First-principles data

With LDA, we obtain for WNbGe₂Si₂ [C2/m] (+1.6% biaxial strain in (001), no Poisson relaxation) a density of states within about 0.2 eV of the Fermi energy of 0.266 states/eV per atom, a strain energy of 10.61 meV per atom and an average in-plane stress (tensile positive) of 7.109 GPa. Calculations on SrPdFeP₂ (strontium palladium iron phosphide) [F222] with r2SCAN yield a magnetic moment of 0.00 Bohr magnetons per atom. Calculations on NbAlCN [C2/m] with PBEsol yield a density of states within about 0.2 eV of the Fermi energy of 0.252 states/eV per atom. With r2SCAN, we obtain for Sc₆PtSe₂ (scandium platinum selenide) [P6̄2m] a mean atomic volume of 20.2 Å³/atom. With sX-LDA, we obtain for C20H16Br4InS8Se8 [P-1] (at 1 GPa) a calculated E_gap of 0.00 eV. With PBEsol+U, we obtain for Tl₄MnSnF₁₂ (thallium manganese tin fluoride) [R3̄m] (under 8 GPa) a largest on-site spin moment of 2.929 μ_B. With r2SCAN, we obtain for InGa₄Al₂Sb₇ (indium gallium aluminum antimonide) [R3m] a mean atomic volume of 30.0 Å³/atom. With r2SCAN, we obtain for Cr₂MnSiSe₆ [R3] ((0001) in-plane biaxial strain of -1%) a magnetic moment of 1.10 Bohr magnetons per atom. With Stillinger-Weber (force field), we obtain for elemental silicon [C2/m] (+3.6% biaxial strain in (010), no Poisson relaxation) a strain energy of 34.73 meV per atom and an average in-plane stress (tensile positive) of 6.804 GPa. Calculations on TlGaF₆ (thallium gallium fluoride) [R3̄] ((0001) in-plane biaxial strain of +3%) with HSE06 yield a calculated minimum direct band gap of 4.858 eV, a strain energy of 0.768 meV per atom and an average in-plane stress (tensile positive) of 0.710 GPa. With PBEsol+SOC, we obtain for TiInCl₆ (titanium indium chloride) [R3̄] a density of states within about 0.2 eV of the Fermi energy of 0.343 states/eV per atom. With HSE06, we obtain for Sc₅GaN₆ (scandium gallium nitride) [C2/m] ((001) in-plane biaxial strain of +2%) a mean atomic volume of 11.4 Å³/atom.